DFT results

crystal & space group & functional & enthalpy of formation [eV per atom] & measured \\
\hline
Rb4Ge3SiTe6 & P21 & r2SCAN+rVV10 & -0.5 & - \\
AlRe$_4$O$_{12}$ & P2$_1$/c & r2SCAN & -1.9 & - \\
Ta$_4$MnFe & P4/nmm & r2SCAN & 0.0 & - \\
IrTeF$_7$ & C2 & r2SCAN+rVV10 & -1.8 & - \\
CuCrTiO4 & P21/m & r2SCAN+U & -2.4 & - \\
ordered Sr$_{0.5}$Ca$_{0.5}$HfTa$_2$O$_6$ & P2$_1$/m & r2SCANh & -3.2 & - \\
Cu$_4$OI$_2$ & P$\bar{1}$ & r2SCAN+rVV10 & -0.3 & - \\
LaTa$_5$N$_4$ & P2/m & r2SCAN & -1.2 & - \\
Zr2AuIn2 & P42/mmc & r2SCAN & -0.5 & - \\
Ni$_2$Cu & P$\bar{3}$m1 & r2SCAN & 0.0 & - \\
Cr$_2$(OH)$_3$Cl$_3$ & Cm & r2SCAN+U & -1.5 & - \\
BiMnO(BO3) & Pnma & r2SCAN+U & -2.0 & - \\
Pt$_3$AgO & P2/m & r2SCAN & -0.2 & - \\
NbCoB & Pmma & r2SCAN & -0.6 & - \\
NiV6Te6 & P-62m & r2SCAN+rVV10 & -0.5 & - \\
BN & R3m & HSE06+D3 & -1.4 & BN (phase not stated): formation enthalpy -254.4 kJ/mol (298 K) \\
NaSrNb3Te3O18 & P-3m1 & r2SCAN & -2.0 & - \\
Sr2LaAlO5 & Fmmm & r2SCAN & -3.3 & - \\
InSi & Cmc2$_1$ & r2SCAN & 0.0 & - \\
V$_6$Mo$_{13}$N$_{20}$ & P$\bar{3}$1m & r2SCAN & -0.8 & - \\
TiCF$_7$ & P2 & r2SCAN+U+rVV10 & -2.8 & - \\
Li$_2$YbMgS$_3$ & Pnma & r2SCAN & -1.8 & - \\
SrH$_2$ & Fm$\bar{3}$m & r2SCAN & -0.6 & SrH2 (α, PbCl2 type, Pnma): formation enthalpy -177 kJ/mol (298 K) \\
BaTi5GaN2 & P4/mmm & r2SCAN & -0.8 & - \\
ZrB$_4$ & P4/mbm & r2SCAN & -0.4 & - \\
Zr3CO4 & P21/m & r2SCAN+rVV10 & -3.0 & - \\
Ba5CAs2 & P-1 & r2SCAN & -0.8 & - \\
HgBe3O4 & P-62c & r2SCAN+rVV10 & -2.2 & - \\
CoRh2Be & P4/mmm & r2SCAN & -0.3 & - \\
Er(OH)Se & P6$_3$mc & r2SCAN+rVV10 & -2.2 & - \\
CaMgO$_2$ & Cmc2$_1$ & r2SCAN & -3.0 & - \\
In5Se6 & C2/m & r2SCAN+rVV10 & -0.6 & - \\